Simulation summary

compound, symmetry, functional, imaginary part of the film's refractive index at 633 nm, refractive index n of the film at 633 nm
corundum-type Mg4Ta2O9, P-3c1, "r²SCAN with the gap of HSE06, with independent particles", 0.00, 1.92
ordered Mg₀.₂₅Zn₀.₇₅Te, I4̄2m, "r²SCAN with the gap of HSE06, with independent particles", 0.00, 2.80
Sc2GeTe4, R-3m, "r²SCAN+rVV10 with the gap of HSE06, with independent particles", 0.72, 4.70
TiCaGeO₅, C2/c, "r²SCAN with the gap of HSE06, with independent particles", 0.00, 2.03
GaMg₂CuSe₄, I4̄, "r²SCAN+rVV10 with the gap of HSE06, with independent particles", 0.00, 2.53
AlS, R3m, "r²SCAN+rVV10 with the gap of HSE06, with independent particles", 0.00, 2.48
TiGeO₄, Cmmm, "r²SCAN with the gap of HSE06, with independent particles", 0.00, 2.25
CaTi2SnO6, Amm2, "r²SCAN with the gap of HSE06, with independent particles", 0.00, 2.27
Li4TiO4, Cmcm, "r²SCAN with the gap of HSE06, with independent particles", 0.00, 1.80
Al₄CdSb₄S, Cm, "r²SCAN+rVV10 with the gap of HSE06, with independent particles", 0.01, 3.46
PbTi2O6, C2/m, "r²SCAN with the gap of HSE06, with independent particles", 0.00, 2.53
ZnO, P63mc, "r²SCAN with the gap of HSE06, with independent particles", 0.00, 2.06